crystal & symmetry & method & density of states within about 0.4 eV of the Fermi energy [states/eV per atom] \\
\hline
BaPd$_3$Ge (barium palladium germanide) & Imma & DFT (r2SCAN) & 0.397 \\